First-principles data

BEEF-vdW predicts that a neutral Co-on-Ni antisite (site 4 of 7) in CoPdNi10 (Imm2) (36-atom cell) has a DOS near E_F (about ±0.4 eV) of 1.478 states/eV per atom, a spin polarization P close to the Fermi level of -72.23 %, a cell spin magnetic moment of 25.93 μ_B and a maximum atom-resolved spin moment of 1.800 μ_B.